DFT results

hydrogen interstitial (H_i) in a-In-Ga-Zn-O with In:Ga:Zn = 2:1:1, 171-atom sample no. 7; HISS + transition-state theory with r²SCAN prefactors (remark: a learned potential made the glass; the activation energy is too high, to judge by measurements); activation energy of the defect's diffusivity (charge +1, 100 to 400 °C) 1.23 eV; log10 of the diffusivity's Arrhenius prefactor in cm²/s (charge +1, 100 to 400 °C) -1.1
an O vacancy in amorphous InGaZnO4 (cooled at 270 K/ps), 168-atom sample no. 6; HSE06 + transition-state theory with r²SCAN prefactors (remark: a learned potential made the glass; not checked against measurements); activation energy of the defect's diffusivity (charge +2, 100 to 400 °C) 1.32 eV; log10 of the diffusivity's Arrhenius prefactor in cm²/s (charge +2, 100 to 400 °C) -1.0
hydrogen interstitial (H_i) in a-In-Ga-Zn-O with In:Ga:Zn = 2:2:1, 168-atom sample no. 5; DD-PBE0 + transition-state theory with r²SCAN prefactors (remark: a learned potential made the glass; the activation energy is too high, to judge by measurements); activation energy of the defect's diffusivity (charge +1, 100 to 400 °C) 1.33 eV; log10 of the diffusivity's Arrhenius prefactor in cm²/s (charge +1, 100 to 400 °C) -0.7
interstitial H in non-crystalline In-Ga oxide of metal ratio In:Ga = 2:1, 180-atom sample no. 1; HSE06 + transition-state theory with r²SCAN prefactors (remark: a learned potential made the glass; the activation energy is too high, to judge by measurements); activation energy of the defect's diffusivity (charge +1, 100 to 400 °C) 1.23 eV; log10 of the diffusivity's Arrhenius prefactor in cm²/s (charge +1, 100 to 400 °C) -1.6